Calculated properties

* amorphous InGaZnO4 (cooled at 3 K/ps), Ga atom (bonded to 4 O; 2.72 Å from the defect) at interstitial H (charge -1; as H on metal; nearest metals In at 1.8 Å, Ga at 2.7 Å, Zn at 2.9 Å, Ga at 2.9 Å and In at 2.9 Å): HSE06 on r2SCAN geometries (remark: such values missed their lab check; a learned potential made the glass; usually not the lowest form at this charge; includes a lasting rearrangement of the glass) quadrupole coupling C_Q of ⁷¹Ga 32.0 MHz